Simulation summary

According to r2SCAN, Pt2Ta5Ti (P-4m2, no. 115) has an energy of formation of -0.52 eV/atom.
At the PET-MAD-S 1.6 (machine-learned potential) level, As2CaGe2 (R-3m, no. 166) (remark: doubtful: it includes the strain energy of another functional's geometry) shows an energy of formation of -0.46 eV/atom.
At the PBEsol level, AuIn2Pd (Fm-3m, no. 225) shows an energy of formation of -0.30 eV/atom.
According to PET-OMat-S (machine-learned potential), AsCu2La2P (C2/m, no. 12) has an energy of formation of -0.98 eV/atom.
At the r2SCAN level, Co3Mn2Si (Cmmm, no. 65) shows an energy of formation of -0.36 eV/atom.
At the MACE-MPA-0 (machine-learned potential) level, Ge3NiPt4Sr2 (P-4m2, no. 115) shows an energy of formation of -0.71 eV/atom.
According to PBEsol, PtNiF2 (R-3m) has an energy of formation of -0.73 eV/atom.
At the HSE06 level, SrMg3C8 (Cm) shows an energy of formation of 0.36 eV/atom.